Calculated properties

Task: estimate the r2SCAN meta-GGA result for HgNaAs in P4/nmm, tetragonal.
Answer: theoretical density 6.91 g/cc, E$_{hull}$ (compound itself excluded from the hull) 100 meV atom⁻¹, cohesive energy of the solid 1.72 eV atom⁻¹ and N(E$_F$) 0.08 per eV per atom